First-principles data

[rigid-ion Morse (force field)] SrZn₃O₄ (space group R3̄m): incompressibility = 143 GPa
[DFT (PBEsol)] TiMoS₅ (space group Pmn2₁) (remark: doubtful: the cell's symmetry or starting geometry may have kept it from a lower structure): lattice parameter a = 4.663 Å, lattice parameter b = 4.862 Å, c lattice constant = 14.11 Å, crystallographic density Dx = 3.157 g/cc, average nearest-neighbor distance = 2.219 Å, shortest center-to-vertex distance in the S coordination polyhedron = 2.110 Å